Simulation summary

PBEsol run on HfTa5W6 in Immm, (001) surface, 13.7 Å thin film finished: γ_surf = 3.12 J/m^2
r2SCAN run on NaAgN2O4 in Fdd2, (100) surface, 5.8 Å thin film (remark: doubtful: it includes the strain energy of another functional's geometry) finished: γ_surf = 0.20 J/m^2
HSE06 run on Tl4ZrTe4 in C2/m, (110) surface, 4.0 Å thin film finished: γ_surf = 0.32 J/m^2
LDA run on BaHfWN4 in P2_1/m, (110) surface, 7.9 Å thin film (remark: doubtful: it includes the strain energy of another functional's geometry) finished: γ_surf = 0.90 J/m^2
PBEsol run on Y3FeAl3Sn2 in P-62m, (10-10) surface, 6.2 Å thin film finished: γ_surf = 1.21 J/m^2
HSEsol run on RhCo3Ni2Al6 in C2/m, (001) surface, 18.3 Å thin film (remark: doubtful: it includes the strain energy of another functional's geometry) finished: γ_surf = 2.23 J/m^2
HSE06 run on Tl2MnSnCl6 in R-3, (11-20) surface, 3.7 Å thin film (remark: not the ground state) finished: γ_surf = 0.19 J/m^2
SevenNet-0 (machine-learned potential) run on Pt2NiCu9 in P-3m1, (0001) surface, 18.8 Å film finished: γ_surf = 1.30 J/m^2
PBEsol run on BaNiSnGe2 in I4mm, (100) surface, 4.6 Å thin film finished: γ_surf = 0.78 J/m^2
BEEF-vdW run on Pt5Pd3 in P4/mmm, (110) surface, 9.8 Å thin film (remark: doubtful: it includes the strain energy of another functional's geometry) finished: γ_surf = 1.70 J/m^2
r2SCAN run on Sc3As2S in P-3m1, (10-10) surface, 13.1 Å film finished: γ_surf = 1.93 J/m^2
r²SCAN+SOC run on Ta3Mo in P21/m, (100) surface, 10.6 Å film (remark: doubtful: it includes the strain energy of another functional's geometry) finished: γ_surf = 3.07 J/m^2
HSE06 run on In4PAsSb2 in P3m1, (11-20) surface, 4.4 Å thin film (remark: doubtful: it includes the strain energy of another functional's geometry) finished: γ_surf = 0.33 J/m^2
r²SCAN+SOC run on CuSnSb in F-43m, (110) surface, 9.1 Å thin film finished: γ_surf = 0.45 J/m^2
PBEsol run on CoPtCu4 in P-3m1, (10-10) surface, 13.5 Å thin film finished: γ_surf = 1.85 J/m^2
vdW-DF3-opt2 run on BaIr4Si4 in I4/m, (001) surface, 8.2 Å thin film (remark: doubtful: it includes the strain energy of another functional's geometry) finished: γ_surf = 1.71 J/m^2
WC run on ScPtSn in F-43m, (110) surface, 11.2 Å thin film (remark: doubtful: it includes the strain energy of another functional's geometry) finished: γ_surf = 1.35 J/m^2
PBEsol run on Cd2ZnS2Te in Imm2, (010) surface, 4.2 Å thin film finished: γ_surf = 0.32 J/m^2
optB88-vdW run on KInSe in Cmcm, (100) surface, 12.1 Å thin film (remark: doubtful: it includes the strain energy of another functional's geometry) finished: γ_surf = 0.62 J/m^2
LDA run on Rb2CuCl2Br2 in Cmce, (001) surface, 7.1 Å thin film (remark: doubtful: it includes the strain energy of another functional's geometry) finished: γ_surf = 0.21 J/m^2
HSE06 run on LaPb in I4_1/amd, (001) surface, 5.5 Å thin film (remark: doubtful: it includes the strain energy of another functional's geometry) finished: γ_surf = 0.51 J/m^2
PET-OMat-S (machine-learned potential) run on PdAuBi4 in P2_1/c, (010) surface, 6.8 Å thin film finished: γ_surf = 0.44 J/m^2
PET-OMAD-S (machine-learned potential) run on LaHf2Ir2 in I4/mmm, (100) surface, 4.5 Å thin film finished: γ_surf = 1.50 J/m^2
r2SCAN run on hexagonal Laves phase CeOs2, (10-10) surface, 4.6 Å thin film finished: γ_surf = 2.10 J/m^2